Simulation summary

Cl/Ge(001)-(2×1), reaction AsH3(g) + Cl* → AsH2* + HCl(g) (exchange with a surface group; the two bonds swap partners) at a surface Ge atom, surface cell area 2.56 nm² | r²SCAN+rVV10 (remark: not checked against measurements; a higher saddle may lie on the way; the saddle covers only a later part of the step; the saddle covers only part of the step) | barrier for the back reaction of the adsorbed products: 0.64 eV